formula	space group	system	theory	result
TiN	Fm-3m	B step (close-packed, with a triangular microfacet) on the Ti-ended (111) surface, unreconstructed, one layer high, from the vicinal (332) surface with terraces 13.8 Å wide, second lowest-energy edge termination in PBEsol at midway chemical potentials, whose least coordinated atom is Ti with 2 neighbours, with 0.33 fewer N atoms per period than the crystal and its terraces would have	GGA-PBEsol	lowering of the step energy by relaxation (per period) 178 meV; number of missing neighbours per period (within 2.53 Å, beyond the terraces') 2; step period 2.98 Å; step height 2.43 Å
hexagonal Co	P6₃/mmc, no. 194	step edge parallel to [-12-10] between (10-10) terraces, unreconstructed, terrace ending in a close pair of planes, one layer high, from the vicinal (30-31) surface with terraces 11.9 Å wide, lowest-energy edge termination in PBEsol, whose least coordinated atom is Co with 8 neighbours	GGA-PBEsol	lowering of the step energy by relaxation (per period) 10 meV; number of missing neighbours per period (within 2.92 Å, beyond the terraces') 1; step period 2.45 Å; step height 2.13 Å
NiSi₂	-	loosely packed step along the [11-2] direction on the (111) facet, fluorite structure, unreconstructed, terrace ending in a whole Si-Ni-Si layer, one layer high, from the vicinal (597) surface with terraces 13.3 Å wide, second lowest-energy edge termination in PBEsol at midway chemical potentials, whose least coordinated atom is Si with 5 neighbours, with 1 more Si atom per period than the crystal and its terraces would have	GGA-PBEsol	lowering of the step energy by relaxation (per period) 372 meV; number of missing neighbours per period (within 2.80 Å, beyond the terraces') 4; step period 6.60 Å; step height 3.11 Å
cubic Rh	Fm-3m, no. 225	step edge parallel to [1-12] between (110) terraces, unreconstructed, one layer high, from the vicinal (11 9 -1) surface with terraces 10.9 Å wide	GGA-PBEsol	lowering of the step energy by relaxation (per period) 26 meV; number of missing neighbours per period (within 3.20 Å, beyond the terraces') 1; step period 4.62 Å; step height 1.33 Å